smithsonite (ZnCO3) in R-3c was studied in r²SCAN+rVV10, where its CBM effective mass equals 0.65 m_0.
Ge4 S1 Te3 in Pm ((010) biaxial strain, ε = +3%) was studied in LDA, where its mean atomic volume equals 25 Å3/atom.
Within LDA, Hf2 O8 Si1 Sn1 in I$\bar{4}$m2 is found to have a CBM effective mass of 0.55 m_0.
Zn2SSe in P63mc was studied in GGA-PBEsol, where its energy relative to the P3m1 ordering with 38% unlike pairs equals 0.140 meV/atom.
C2 Ge1 Si3 in P3m1 (at a pressure of 1.5 GPa) was studied in MS2, where its density of electronic states g(E) within roughly 0.4 eV on either side of the Fermi level equals 0.223 states/eV per atom.
Within HSE, a sheet of Bi2ScSbSe2Te4 (+1.5% biaxial strain in its plane) is found to have a computed min. direct gap of 1.615 eV.
N2 Nb1 Ta1 in P$\bar{6}$m2 (under biaxial strain of -1.5% in the (0001) plane, other dimensions fixed) was studied in GGA-PBEsol, where its density of electronic states g(E) within roughly 0.4 eV on either side of the Fermi level equals 0.180 states/eV per atom.
BaB2C6 in Amm2 was studied in PW91, where its reciprocal of the direction-averaged inverse hole effective mass equals 0.284 m_0.
Within HSE06@PBE, Rb2S in Pnma is found to have a computed electronic band gap of 3.1 eV.
Fe6 Ge6 Y1 in Cmcm was studied in GGA-PBE, where its formation energy per atom equals -0.3 eV/atom.
Cu1 Sn4 in Ccce (under biaxial strain of +2% in the (001) plane, other dimensions fixed) was studied in LDA (remark: doubtful), where its density of electronic states g(E) within roughly 0.2 eV on either side of the Fermi level equals 0.415 states/eV per atom.
A freestanding sheet of zirconium disulfide (uniaxially strained by +1.5% along a shortest lattice vector) was studied in PET-MAD-S 1.6 (machine-learned potential), where its E(ε) − E(0) equals 1.935 meV/atom and its uniaxial membrane stress (negative in compression) equals 1.056 N/m.
ScAl3B2N6 in Cm was studied in PET-MAD-S 1.6 (machine-learned potential), where its mean atomic volume equals 10 Å3/atom.
Al5 Cr1 in P6$_3$22 ((0001) biaxial strain, ε = -1.5%) was studied in GGA-PBE, where its cell parameter a equals 4.756 Å, its length of lattice vector c equals 8.814 Å, its mass density equals 3.594 g/cc, its average nearest-neighbor distance ⟨d$_{NN}$⟩ equals 2.710 Å, its minimum first-shell coordination distance d$_{min}$ of Cr equals 2.705 Å and its d$_{max}$ from Cr to its first coordination shell equals 2.746 Å.
hafnium titanate in Pc ((001) biaxial strain, ε = -0.5%) was studied in GGA-PBE, where its computed min. direct gap equals 2.917 eV.
Within GGA-PBE, NaLiSc2Te4 in P4/mmm (remark: without LO-TO splitting) is found to have a highest Γ-point phonon frequency of 246 cm⁻¹.
A freestanding sheet of As1 Ga1 P2 (uniaxially strained by +1.5% along a shortest lattice vector) was studied in WC, where its computed min. direct gap equals 0.299 eV.
BeCl2 in P-3m1 (-0.8% uniaxial strain along [1-100]) was studied in PBE+D3(BJ), where its E(ε) − E(0) equals 0.312 meV/atom and its stress along the uniaxial loading direction (positive for tension) equals -0.733 GPa.
Within GGA-PBEsol, Pt3Au in Pm-3m is found to have a formation energy per atom of 0.1 eV/atom.
Within TPSS, C3 Nb1 Ta1 Ti1 in P3m1 is found to have a density of electronic states g(E) within roughly 0.2 eV on either side of the Fermi level of 0.325 states/eV per atom.
yttrium hexaboride in Pm$\bar{3}$m was studied in PET-OMAD-S (machine-learned potential), where its mean atomic volume equals 10 Å3/atom.
Within PBE+U, Co1 F8 Li2 Na3 in R$\bar{3}$m is found to have a formation energy per atom of -2.8 eV/atom.
Within GGA-PBE, Hf3 O8 Zr1 in P$\bar{4}$m2 is found to have a CBM effective mass of 0.76 m_0.
Pt4InGa in P-6m2 (on the lattice of Ni4InGa) was studied in GGA-PBE, where its density of electronic states g(E) within roughly 0.2 eV on either side of the Fermi level equals 0.251 states/eV per atom.